formula; case; method; calculated minimum direct energy gap [eV]
MoSTe; isolated sheet, in-plane strain: +3%, biaxial; HSE06@PBE; 1.682